crystal  symmetry  case  method  remark  result
FeLa2O6Sc  R-3  +3% uniaxial strain along [0001]  DFT-PBE  doubtful: the cells may be in different spin or electronic states, so their differences needn't come from the stated change  average DOS within approximately ±0.2 eV of the Fermi level 0.834 states/eV per atom; electron spin polarization in an energy window around EF -17.53 %; largest local magnetic moment (spin contribution) 2.231 Bohr magnetons; total energy per atom referenced to zero strain 34.55 meV/atom; uniaxial normal stress (compression negative) 4.757 GPa
CoGaRe2  Fm-3m  -  DFT-PBE  -  average DOS within approximately ±0.2 eV of the Fermi level 1.347 states/eV per atom; electron spin polarization in an energy window around EF -47.49 %; largest local magnetic moment (spin contribution) 0.898 Bohr magnetons
CoPtRuSi6  Imm2  +1.5% biaxial strain in the (100) plane, other dimensions held  DFT-PBE  -  average DOS within approximately ±0.2 eV of the Fermi level 0.261 states/eV per atom; total energy per atom referenced to zero strain 7.334 meV/atom; ⟨σ∥⟩ (tension positive) 5.218 GPa
HfMoN2  P-6m2  +0.8% biaxial strain in the (10-10) plane  DFT-PBEsol  -  average DOS within approximately ±0.2 eV of the Fermi level 0.277 states/eV per atom; Fermi-surface average of vF 2.417 10⁵ m/s; total energy per atom referenced to zero strain 2.617 meV/atom; ⟨σ∥⟩ (tension positive) 5.077 GPa
NPTi2  R-3m  -  rev-vdW-DF2  -  average DOS within approximately ±0.2 eV of the Fermi level 0.394 states/eV per atom; Fermi-surface average of vF 2.855 10⁵ m/s
AlGaNSb  R3m  -  DFT-PBE  -  average DOS within approximately ±0.2 eV of the Fermi level 0.335 states/eV per atom
CoMnP  P-62m  +2.4% biaxial strain in the (0001) plane  DFT-PBE  -  average DOS within approximately ±0.2 eV of the Fermi level 0.534 states/eV per atom; electron spin polarization in an energy window around EF -60.58 %; largest local magnetic moment (spin contribution) 2.768 Bohr magnetons; total energy per atom referenced to zero strain 13.67 meV/atom; ⟨σ∥⟩ (tension positive) 7.685 GPa
MoV2W  Fm-3m  -  vdW-DF  -  average DOS within approximately ±0.2 eV of the Fermi level 0.755 states/eV per atom; Fermi-surface average of vF 5.927 10⁵ m/s; polycrystalline shear modulus in the Voigt-Reuss-Hill approximation 62.58 GPa; E_VRH 171.8 GPa; single-crystal elastic constant C11 358.1 GPa; single-crystal elastic constant C12 158.8 GPa
C2Ge2PbSi3  P3m1  -  DFT (LDA)  -  average DOS within approximately ±0.2 eV of the Fermi level 0.165 states/eV per atom
Cd2SSe  P4/mmm  -  DFT-PBE  -  average DOS within approximately ±0.2 eV of the Fermi level 0.102 states/eV per atom
Au3Ga2Zn3  Amm2  on the lattice of Cd3Zn3Ga2  DFT (LDA)  doubtful  average DOS within approximately ±0.2 eV of the Fermi level 0.265 states/eV per atom
TiTaRu2  P4/mmm  -0.5% biaxial strain in the (001) plane  DFT-PBEsol  doubtful: the average over energy may be far from the value at the Fermi level itself, and can even change the other way  average DOS within approximately ±0.2 eV of the Fermi level 0.766 states/eV per atom